Computed values

crystal	space group	method	density of electronic states g(E) within roughly 0.2 eV on either side of the Fermi level [states/eV per atom]
Pt2PdSi	P21/m	PBEsol	0.447